Hf(Pd) (next to 9 Pd and 5 Ti) in Ti3Pd5 intermetallic (P4/mmm) (1 out of 20) was studied in PBEsol, where its substitution energy equals 1.6 eV. Within LDA, the (101) surface of Hf4IrAs (P4/mcc) (8.4 Å film) is found to have a density of states within about 0.2 eV of the Fermi level of 0.919 states/eV per atom. Sn(Al) (9-fold site) in PdAl5 intermetallic (I4/mcm) (1 out of 40) was studied in PBEsol, where its density of states within about 0.4 eV of the Fermi level equals 0.266 states/eV per atom. Within HSEsol, the (10-10) facet of Mg2Tl intermetallic (P-62m) (thickness t = 21.1 Å) is found to have a work function of 3.9 eV. Within PBEsol, Lu(Pu) in rock-salt plutonium monotelluride (1 out of 16) is found to have a lattice constant a of 6.160 Å, a mean distance from the doped site to its 6 nearest neighbours of 3.033 Å and a change in volume per atom of -0.606 %. ordered In0.8Ga0.2P (I-4m2) was studied in HSE06, where its formation energy equals -0.4 eV per atom. Within HSEsol, ordered CdSe0.5Te0.5 (I-42d) is found to have a calculated smallest direct gap of 1.274 eV. Within vdW-DF2, neutral V(In) (12-fold site) in Ca3Zn8In3 intermetallic (C2/m) (28-atom host supercell, chemical potentials taken from the elemental phases) (remark: doubtful: it includes the strain energy of another functional's geometry) is found to have a formation energy of 0.1 eV.